Simulation summary

## RbK(BH4)2 (space group R-3m)
r2SCAN results
rms vibrational amplitude of rubidium in the c direction at 298 K: 0.169 angstrom
rms vibrational amplitude of rubidium in a direction perpendicular to c at 298 K: 0.159 angstrom
rms vibrational amplitude of potassium in the c direction at 298 K: 0.159 angstrom
rms vibrational amplitude of potassium in a direction perpendicular to c at 298 K: 0.164 angstrom
rms vibrational amplitude of boron in the c direction at 298 K: 0.166 angstrom
rms vibrational amplitude of boron in a direction perpendicular to c at 298 K: 0.157 angstrom